compound	symmetry	system	method	remark	ΔEf [eV]
zirconium dioxide	P42/nmc	neutral oxygen vacancy defect, Zr-rich limit, 48-atom supercell	DFT-PBE	doubtful: it includes the strain energy of another functional's geometry	0.52
ordered In0.5Al0.5Sb	R3m	neutral indium interstitial, 28-atom cell, chemical potentials of the pure elements	SevenNet-l3i5 (machine-learned potential)	-	1.60
Pt8Ti	I4/mmm	neutral platinum vacancy defect (next to 10 Pt and 2 Ti), Pt-rich limit, 27-atom supercell	PET-OMat-S (machine-learned potential)	-	1.18
wurtzite indium arsenide	-	neutral interstitial argon atom, As-rich limit, 36-atom supercell	DFT-PBEsol	-	2.17
Ge	P43212	neutral F interstitial, 24-atom cell, from the pure elements	DFT (LDA)	doubtful: it includes the strain energy of another functional's geometry	-2.60
Ge5Sn	P3m1	neutral interstitial hydrogen atom, Ge-rich limit, 24-atom supercell	PET-OMat-S (machine-learned potential)	-	0.87
Cd5HgS6	P3m1	neutral sulfur vacancy defect (site 1 of 6), 36-atom cell, chemical potentials of the pure elements	DFT-PBEsol	-	2.77
ordered Hf0.25Zr0.25Ti0.5Si2	Cm	neutral hafnium interstitial, 24-atom cell, chemical potentials of the pure elements	DFT-PBEsol	doubtful: a label or description may not fit the structure that was computed	4.18
ordered Si0.5Sn0.5	R3m	neutral tin vacancy defect (next to 1 Si and 3 Sn), Si-rich limit, 32-atom supercell	PW91	doubtful: it includes the strain energy of another functional's geometry	1.02
PtSeTe	P3m1	neutral selenium-on-platinum antisite, 27-atom cell, chemical potentials of the pure elements	DFT-r2SCAN	-	1.87
ordered SnS1.25Te0.25Se0.5	Cm	neutral selenium-on-sulfur antisite (site 3 of 4), 24-atom cell, chemical potentials of the pure elements	PET-OMAD-S (machine-learned potential)	-	0.17
GeSi3O8	P2/m	neutral Si-on-Ge antisite, 48-atom cell, from the pure elements	SevenNet-0 (machine-learned potential)	-	-3.13
Sc3InAlN5	Imm2	neutral Sc vacancy (site 1 of 3), 30-atom cell, from the pure elements	LAK	doubtful: it includes the strain energy of another functional's geometry	9.06
ordered ZnSe0.5Te0.5	P3m1	neutral tellurium vacancy defect (site 2 of 3), 36-atom cell, chemical potentials of the pure elements	DFT-PBEsol	doubtful: it includes the strain energy of another functional's geometry	3.12
GaN6Sc5	P-3m1	neutral scandium vacancy defect (site 3 of 3), 48-atom cell, chemical potentials of the pure elements	DFT-PBEsol	doubtful	9.88
TaNbCN	P3m1	neutral N-on-C antisite, 36-atom cell, from the pure elements	DFT-PBE	-	-1.88